[r²SCAN] Al₂Ir₂Co₂MnHf (P4̄m2): magnetization = 0.53 T, spin polarization at the Fermi level = 77 %
[r2SCAN+U+rVV10] CsCdFe2Cl8 (P-1): magnetization = 0.33 T
[r²SCAN] Cu₂HfSc₃ (P4mm): magnetization = 0.15 T, spin polarization at the Fermi level = 28 %
[r²SCAN] RuHfSr₂O₆ (I4/m): magnetization = 0.18 T, spin polarization at the Fermi level = -100 %
[r²SCAN] Ag₅CsF₈ (C2/m): magnetization = 0.10 T, spin polarization at the Fermi level = -100 %
[r²SCAN] Bi₃O₁₀P₂ (P1̄): magnetization = 0.055 T, spin polarization at the Fermi level = -50 %
[r²SCAN] CdAg₃Cl₆ (P2₁/c): magnetization = 0.045 T, spin polarization at the Fermi level = -41 %
[r2SCAN+U] MoVCsF₆ (Imma): magnetization = 0.45 T
[r²SCAN] Gd7O12 (R-3): magnetization = 1.92 T, spin polarization at the Fermi level = 100 %
[r2SCAN+U] Ca2RhPuO6 (P21/c): magnetization = 0.28 T
[r²SCAN] ZrNi6In (P4/mmm): magnetization = 0.052 T, spin polarization at the Fermi level = -72 %
[r²SCAN] AmBa₆O₈ (Fm3̄m): magnetization = 0.18 T
[r²SCAN] Co₂SbTe (P6̄m2): magnetization = 0.43 T, spin polarization at the Fermi level = -46 %
[r²SCAN] CuRb₂F₄ (Cmce): magnetization = 0.098 T
[r²SCAN] Pt₃CoY₄ (Pmm2): magnetization = 0.082 T, spin polarization at the Fermi level = -4 %
[r²SCAN] V9Mo2 (C2/m): magnetization = 0.072 T, spin polarization at the Fermi level = -5 %